With r2SCAN+D3(BJ), we obtain for HfSn2S5Se (Cm, #8) (ε = -4.5% along [001], all other strain components zero) a lowest optical phonon at the zone centre (negative if imaginary) of 37.74 cm⁻¹.